Simulation summary

r²SCAN predicts that ordered Hf0.25Zr0.75O2 in P-42m has a modulus of rigidity of 66 GPa and a Young's modulus E of 178 GPa.